Calculated properties

According to rev-vdW-DF2, H2 adsorbed on the silicon-terminated (021) face of the C49 polymorph of TiSi2 (a axis shortest, b axis longest) has a change in zero-point vibrational energy (ZPVE) upon adsorption of 0.02 eV, a Bader net charge Q_ads of -0.01 e, a work-function difference between the surface with and without the adsorbate, one adsorbate per 1.36 nm² of 0.00 eV and a highest-frequency harmonic mode of the adsorbate of 4275 cm-1.
At the optB88-vdW//rev-vdW-DF2 level, an adlayer of NH on Si/Ti-terminated Ti5Si3(0001) (1.44 nm² cell) (remark: not checked against measurements; its magnetic state may differ from rev-vdW-DF2's; the program warned about an electronic state) shows an adsorbate formation energy averaged over the layer, 2.8 nm⁻², with chemical potentials set by NH3(g) and H2(g) of -1.67 eV.
At the LAK on r2SCAN geometries level, a Ga atom (bonded to 4 O at 1.80 to 1.93 Å) in amorphous In-Ga-Zn-O (In:Ga:Zn = 1:4:1) (quenched structure 2, no defects) (remark: such values missed their lab check; a learned potential made the glass) shows a ⁷¹Ga quadrupole coupling constant (C_Q) of 14.7 MHz.
According to harmonic transition-state theory on r2SCAN+rVV10//rev-vdW-DF2, CH4* → CH3* + H* on Ru(0001) already carrying 5.9 × 10¹⁴ I adatoms/cm² (simulation cell of 1.02 nm² in the surface plane) (remark: the same calculation in rev-vdW-DF2 missed its lab check on clean surfaces' barriers) has a log10(k_f/s⁻¹) at 200 °C of 4.2, a log10(k_f/s⁻¹) at 300 °C of 5.3, a log10(k_f/s⁻¹) at 400 °C of 6.0, a log10 of the reverse rate constant in s⁻¹ at 300 °C, per site at unit coverages of 9.2 and a log₁₀ of the reaction probability per gas-surface collision at 300 °C, without blocking by the layer of -4.9.
At the transition-state theory on HSE06-D3(BJ)//r2SCAN+rVV10 level, MoCl5 adsorbed on a full inhibitor layer of 1,2-ethanedithiol (bound by ethanedithiol + NH2* → C2H5S2* + NH3; 3.4 per nm²) on NH2/NH-terminated amorphous Si3N4 (4.3 NH2/nm², 4.3 NH/nm²) (1.16 nm² surface unit cell, gas-phase pressure of 10 Pa) (remark: not checked against measurements; one patch of a glass that a learned potential made; the reference layer relaxed to a lower form; the slab has a lower form; with estimated vibrations) shows a log10 θ_eq of the intact molecule at 400 °C, neglecting reactions of -5.1.
At the ωB97M-V//ωB97X-D3(BJ) level, gaseous PO2F (name: fluorodioxophosphorus) shows a proportion of O 2p character in the extra electron's orbital in the optimised anion structure of 38 %, a proportion of P 3s character in the extra electron's orbital in the optimised anion structure of 24 %, a proportion of P 3p character in the extra electron's orbital in the optimised anion structure of 21 %, a proportion of F 2p character in the extra electron's orbital in the optimised anion structure of 6 %, a residual weight of the relaxed anion's extra-electron orbital after projecting out the occupied free-atom shells of 12 % and a root-mean-square (RMS) radius of the orbital occupied by the extra electron in the geometry-optimized anion of 1.6 angstrom.
At the transition-state theory on rev-vdW-DF2//r2SCAN+rVV10 level, the reaction O-H* + Si2H6 → O-SiH3* + SiH4 (first ligand exchange) on α-cristobalite SiO2(101) terminated by 4.9 non-geminal single silanol groups per nm² (1.63 nm² slab cell) (remark: r2SCAN+rVV10 missed its lab check on barriers; a lower path may exist) shows a log10 of the gas-surface reaction rate in s⁻¹ per free site at a reactant gas pressure of 1 Torr and 100 °C of -17.1, a log10 of the gas-surface reaction rate in s⁻¹ per free site at a reactant gas pressure of 1 Torr and 200 °C of -13.2, a log10 of the gas-surface reaction rate in s⁻¹ per free site at a reactant gas pressure of 1 Torr and 300 °C of -10.6, a log10 of the gas-surface reaction rate in s⁻¹ per free site at a reactant gas pressure of 1 Torr and 400 °C of -8.8, a log k (base 10, s⁻¹) referenced to the adsorbed state, T = 100 °C of -10.4 and a log k (base 10, s⁻¹) referenced to the adsorbed state, T = 200 °C of -5.8.
According to rev-vdW-DF2, the fragmentation of adsorbed Ta(CH3)3Cl into Ta(CH3)2Cl and CH3 adspecies on Al-terminated Al3Ta(110) has a Ta-C bond length in the transition state (breaking bond) of 3.41 angstrom, a magnitude of the imaginary frequency at the transition state in the rigid-slab approximation of 57 cm-1, a net Bader charge of the adsorbate at the transition state of -1.70 e and a ZPE correction to the forward barrier of -0.03 eV.